formula, space group, case, theory, remark, result
4H hexagonal silver(101̄0) slab, -, d_slab = 4.9 Å, PBEsol, -, density of states within about 0.2 eV of the Fermi level 0.265 states/eV per atom
tellurium, Cmmm, -, PBEsol, -, density of states within about 0.2 eV of the Fermi level 0.547 states/eV per atom; mean Fermi velocity 16.10 10⁵ m/s
CuZnSe₂, R3m, -, LDA, -, density of states within about 0.2 eV of the Fermi level 0.476 states/eV per atom; mean Fermi velocity 4.606 10⁵ m/s
Ni₂Cu₃, Immm, -, vdW-DF-C09, doubtful, density of states within about 0.2 eV of the Fermi level 0.762 states/eV per atom